{"formula": "scission of surface-bound Si(CH3)3 into surface-bound Si(CH3)2 and CH3 on Ru(0001)", "xc": "RPBE//rev-vdW-DF2", "remark": "not checked against measurements", "energy of reaction with all species adsorbed separately [eV]": -0.43}
{"formula": "dissociation of adsorbed CH2N into adsorbed CH2 and N on Mo(111)", "xc": "RPBE//rev-vdW-DF2", "remark": "not checked against measurements", "energy of reaction with all species adsorbed separately [eV]": -0.50}